We ran r²SCAN+rVV10 on RbSnTe3 [P-1] and found that its shear modulus G is 6 GPa and its elastic modulus is 16 GPa.
When NaMgScWO6 [P2_1] is calculated with HSE06, the theoretical band gap is 5.12 eV.